Computed values

## amorphous oxide with a metal composition of In:Ga:Zn = 5:1:6, O vacancy holding one H (charge 0; as H on metal; the missing O was bonded to 2 In and 2 Zn; nearest metals Zn at 1.9 Å, Zn at 2.1 Å, In at 2.1 Å, In at 2.3 Å and In at 3.7 Å)
r²SCAN results
remark: not checked against measurements; a learned potential made the glass; this form is never the stable one in HSE06
standard deviation of the whole ESR pattern from In, Ga and H hyperfine splittings: 212.5 mT
standard deviation of the whole ESR pattern from In, Ga and H hyperfine splittings (without the nucleus that adds most): 114.4 mT
participation ratio of the spin (as a share of a cell of about 160 atoms): 0.073

## amorphous Al$_{2}$O$_{3}$ surface with F at an areal density of 7.2 atoms/nm², surface O atom (bonded to 2 Al, and to Si of the adsorbate; 2.1 Å below the adsorbate-free surface's top heavy atom) beside reacted SiF4 (split into F3Si (on Al, F and O) and F (on Al)), adsorbed at a surface density of 0.90 × 10¹⁴ per cm²
HSE06 ΔSCF on r2SCAN+rVV10 geometries results
remark: its lab check passed, but had no case like this; one small patch, and a learned potential made the glass; the surface is metastable, as it has a lower form; other products may be lower
core-level O 1s binding energy (from the vacuum level of the adsorbate-free surface, calibrated to one measured line): 539.18 eV
core-level O 1s binding-energy shift (relative to the substrate's own line): 1.46 eV

## 4H-SiC [#186], boron atom occupying a carbon lattice site adjacent to a hydrogen interstitial, 4H, C(k) site, q = -1, S = 1/2, approx. Cs symmetry
DD-PBE0 on HSE06 geometries results
remark: this charge is never the stable one
net spin on all the B atoms: 0.08 electrons
net spin on all the C atoms: 0.27 electrons
net spin on all the H atoms: 0.15 electrons
net spin on all the Si atoms: 0.51 electrons

## amorphous oxide with a metal composition of In:Ga:Zn = 2:1:1, In atom (bonded to 5 O at 2.05 to 2.20 Å), defect-free quenched configuration #7
LAK on r2SCAN geometries results
remark: such values missed their lab check, which had only other elements; a learned potential made the glass; the sign means little, as η is near 1
quadrupole coupling C_Q of ¹¹⁵In: 135 MHz

## clean GaAs(001)-(2×4)β2, reaction Ga(CH3)3(g) → Ga(CH3)2* + CH3* (dissociative adsorption; Ga(CH3)2 goes to the As atom and CH3 to the Ga atom) at a threefold atom at the trench's edge and the dimer atom that it bears (bare Ga and bare As), surface supercell of 2.55 nm²
RPBE//r2SCAN+rVV10 results
remark: not checked against measurements
adsorption energy before reaction (negative if bound): 0.20 eV
reaction energy (from the separated reactants to the product): -0.39 eV

## TiSi2 [Cmcm], off-center F on Si's site, the 4c Si site whose nearest neighbor is Si at 2.38 Å
RPBE results
remark: not checked against measurements
formation energy relative to that of F's most stable site (extreme Ti-rich limit, where a native defect costs no energy): 0.00 eV
formation energy relative to that of F's most stable site (extreme Si-rich limit, where a native defect costs no energy): 0.72 eV
formation energy relative to that of F's most stable site (chemical potentials midway between their two extremes): 0.00 eV

## InGaZnO$_{4}$ with an amorphous structure, Zn atom (bonded to 4 O; 2.58 Å from the defect) at interstitial H (charge +1; as a hydroxyl; nearest metals Zn at 2.3 Å, Zn at 2.3 Å, Zn at 2.6 Å, Zn at 2.6 Å and In at 2.8 Å)
HSE06 on r2SCAN geometries results
remark: such values missed their lab check; a learned potential made the glass
quadrupole coupling C_Q of ⁶⁷Zn: 13.1 MHz

## Al$_{3}$Sc [#221], randomly placed Sc vacancies, c = 12.0/100 per lattice site, or 48% relative to Sc sites only
r2SCAN on PBEsol geometries results
density of states at the Fermi level: 0.36 states/(eV atom)

## unsupported (001) thin film of brookite-phase TiO$_{2}$ with 6 cation layers, both surfaces with 1 × (2 F in place of one O) per 50 Å² cell each, indexed to a 9.2 Å × 5.4 Å × 5.1 Å cell
one-shot HSE06 on r2SCAN+rVV10 orbitals and geometries results
remark: this method missed its lab check; the k-mesh can miss a band edge
ionisation energy (from the bulk band edge, mean of both faces): 8.47 eV

## the transition state of the gas-phase abstraction Ru(PhEt)(chd) + OH → Ru(cyclo[C(CHCH3)CHCHCHCHCH])(chd) + H2O, doublet path; PhEt: ethylbenzene, chd: 1,3-cyclohexadiene
ωB97X-D3(BJ) results
C-H distance (breaking bond): 1.41 Å
C-H Mayer bond order (breaking bond): 0.49
O-H distance (forming bond): 1.24 Å
O-H Mayer bond order (forming bond): 0.45

## thermal ALD of Rh on Rh(111) using Rh(EtCp)(COD) followed by (CH3)2NNH2, doses: 10 Pa for 2 s then 100 Pa for 10 s, with 5 s purges, cod: 1,5-cyclooctadiene
a mean-field microkinetic model on r2SCAN+rVV10//rev-vdW-DF2 (worse than guessing on published processes) results
remark: this model missed its lab check; the model has no sink for the precursor's carbon, so any that stays limits growth; the slab's lower magnetic state isn't used; no growth of Rh, with solid C favoured; that may be false, as this functional puts deposition too far uphill
net Rh growth per cycle (100 °C): 0.00 atoms/nm²
net Rh growth per cycle (200 °C): 0.00 atoms/nm²
net Rh growth per cycle (300 °C): 0.00 atoms/nm²
net Rh growth per cycle (400 °C): 0.00 atoms/nm²

## Si$_{3}$N$_{4}$/Si(001) interface with a nearby nitrogen vacancy, within a-Si$_{3}$N$_{4}$, 1.6 Å beyond interface 2, first shell of 3 Si
HSE results
remark: one site in one model
net spin moment (charge state +1): 0.00 μB
shortest distance across the vacancy, Si-Si (charge state +1): 2.52 Å

## interstitial H near the interface of SiO2 on Si0.75Ge0.25(001) strained to Si, 0.9 Å into the Si0.75Ge0.25 from interface 2, bonded to 2 Si at charge +1, bonded to 1 Si at charge -1
HSE results
remark: one site in one model; this method missed its lab check; includes rebonding
mass-weighted displacement ΔQ between the charge states (+1/-1): 6.1 amu^½ Å

## WO$_{2}$Cl$_{2}$_ads → WOCl$_{2}$_ads + O_ads on silicon-terminated tetragonal WSi$_{2}$(112)
harmonic transition-state theory on rev-vdW-DF2 results
remark: this method missed its lab check on barriers; an earlier saddle may be higher; it probably has a faster way to split
log10 of the forward rate constant in s⁻¹ (200 °C): 1.3
log10 of the forward rate constant in s⁻¹ (300 °C): 3.3
log10 of the forward rate constant in s⁻¹ (400 °C): 4.8
log10 of the reaction probability per collision from the gas (300 °C): 0.0

## wurtzite-structure (B4) CoO(0001) with 5.7 bridging OH per nm², standing in for the native oxide of cobalt, reaction C6H6N* + H* → aniline at a full inhibitor layer of aniline (bound by aniline + OH* → C6H6N* + H2O; 3.6 per nm²), supercell area of 1.40 nm²
transition-state theory on optB88-vdW//r2SCAN+rVV10 results
remark: r2SCAN+rVV10 missed its lab check on layers' densities and losses; a lower path may exist; other bonds change too; this method nearly closes the oxide's gap
log10 of the net rate per site in s⁻¹, ignoring competing reactions (150 °C): -0.5
log10 of the net rate per site in s⁻¹, ignoring competing reactions (250 °C): 3.0
log10 of the net rate per site in s⁻¹, ignoring competing reactions (350 °C): 5.4
log10 of the net rate per site in s⁻¹, ignoring competing reactions (450 °C): 7.0

## amorphous oxide with a metal composition of In:Ga:Zn = 3:2:1, Ga atom (bonded to 4 O at 1.83 to 1.86 Å), defect-free quenched configuration #2
r2SCAN with semicore states results
remark: such values missed their lab check; a learned potential made the glass; the sign means little, as η is near 1
quadrupole coupling C_Q of ⁷¹Ga: -12.3 MHz